| compound | case | method | remark | desorption energy of both gaseous products [eV] |
|---|---|---|---|---|
| GaN(0001) with every outermost Ga singly capped (NH2:NH3 = 3:1) | etch step *Ga + *NH2 + HF(g) + NH3(g) → *Ga-F + NH3(g) + NH3(g) (HF turning NH2 into NH3, with NH3 as the proton's relay), 1.05 nm² surface cell | r2SCAN+rVV10 | not checked against measurements; includes a rearrangement after desorption; the polar slab has an unscreened field | -0.70 |